Computed values

crystal	symmetry	system	method	remark	result	measured
ZrNb5N6	R32	P = 6 GPa	PET-OMat-S (machine-learned potential)	-	V/N 10.9 Å³/atom	-
Ba5EuGe6Si2	Cmmm	-	PBE+U	-	heat of formation -0.53 eV atom⁻¹	-
bismuth antimonide	P4/mmm	-	PBEsol	-	a 3.157 Å; length of lattice vector c 6.280 Å; density 8.773 g/cm3; mean nearest-neighbour (NN) spacing 3.140 Å	BiSb (R-3m): density = 8.392 g/cm³ (284.15 K, specific gravity of Bi-Sb alloy)
MoSeTe	P-6m2	-	GLLB-SC	-	m_h* (harmonic average over directions) 0.868 m₀	-
ordered Ge0.5Si2Sn0.5C2	P3m1	-0.8% (11-20) biaxial strain	PBE	-	a 3.291 Å; length of lattice vector c 14.07 Å; density 4.396 g/cm3; mean nearest-neighbour (NN) spacing 1.956 Å; minimum distance from Ge to its nearest neighbors 2.297 Å; largest Ge–ligand distance in the first coordination shell 2.398 Å	-
Ba2Fe2OS2F2	I4/mmm	-1.2% uniaxial strain along [001]	PBEsol	-	highest spin moment of any atom 3.292 Bohr magnetons; E_strain 0.730 meV atom⁻¹; σ (uniaxial, tension positive) -0.983 GPa	-
Mg2ZnO3	Immm	-2.4% (010) biaxial strain	rigid-ion Morse (force field)	-	E_strain 12.61 meV atom⁻¹; average in-plane stress (tensile positive) -9.576 GPa	-
LiBGeO4	I-4	under biaxial strain of +2.4% in the (001) plane, other dimensions fixed	PBEsol	without LO-TO splitting	highest phonon wavenumber at q = 0 (without LO–TO splitting) 896 cm-1	-
KAsO2	Pbcm	-2% biaxial strain in the (100) plane	PW91	-	E_strain 4.201 meV atom⁻¹; average in-plane stress (tensile positive) -1.788 GPa	-
HfN	P-6m2	-	LDA	doubtful	mean Fermi speed 3.502 10⁵ m/s	-
ordered AlP0.5As0.5	R3m	-	SevenNet-l3i5 (machine-learned potential)	-	second-order elastic constant C44 30.84 GPa; VRH Poisson's ratio 0.301; empirically predicted hardness H_V 5.380 GPa; longitudinal wave speed c_L in a polycrystal 6.438 km/s; shear sound speed (polycrystalline) 3.438 km/s; θ_D^el 407.9 K	-
HfNbV2O8	C2/m	without spin polarization	MS2	doubtful: it includes the strain energy of another functional's geometry	ΔE with respect to the FM-initialized state 838.1 meV per V atom	-